{"compound": "CoRu3WSi5", "space_group": "P4mm", "system": "(110)-oriented surface, 8.2 Å thick", "method": "r2SCAN", "remark": "doubtful: the k-mesh, or the interpolation on it, may be too coarse", "work function [eV]": 4.8}
{"compound": "CuMoTi2", "space_group": "Fm-3m", "system": "(110)-oriented surface, 8.7 Å thick", "method": "HSE06", "work function [eV]": 4.4}
{"compound": "FeTi4", "space_group": "I4/m", "system": "(100)-oriented surface, 14.1 Å thick", "method": "r2SCAN", "work function [eV]": 3.8}
{"compound": "SnIn2Ag8", "space_group": "C2/m", "system": "(110)-oriented surface, 8.1 Å thick", "method": "HSE06", "work function [eV]": 4.1}
{"compound": "BiPdCa", "system": "thin (110)-oriented layer, thickness: approx. 7 Å", "method": "PBEsol", "work function [eV]": 3.7}
{"compound": "In2Te", "space_group": "C2/m", "system": "(001)-oriented surface, 6.2 Å thick", "method": "HSE06", "work function [eV]": 3.6}
{"compound": "Rh2FeTi3", "space_group": "P4/mmm", "system": "(110)-oriented surface, 6.2 Å thick", "method": "rMS-RPBEl", "work function [eV]": 4.3}
{"compound": "MoPd2Au2", "space_group": "P-3m1", "system": "(10-10) surface, 7.2 Å film", "method": "PBEsol", "work function [eV]": 5.0}
{"compound": "Ni5Pd4Fe4", "system": "thin (100)-oriented layer, thickness ≈ 9 Å, indices referred to the ordered cell, Pt substituted for the outermost Fe", "method": "PBEsol", "work function [eV]": 5.1}
{"compound": "Sn4CuCo2", "space_group": "R-3m", "system": "(10-11)-oriented surface, 7.0 Å thick", "method": "r2SCAN", "work function [eV]": 4.4}
{"compound": "ordered Mg2PdGa0.5Al0.5", "space_group": "P-6m2", "system": "(11-20)-oriented surface, 4.4 Å thick", "method": "r2SCAN", "work function [eV]": 3.9}
{"compound": "SnMgP", "space_group": "P4/nmm", "system": "(100)-oriented surface, 17.5 Å thick", "method": "r²SCAN+SOC", "work function [eV]": 3.9}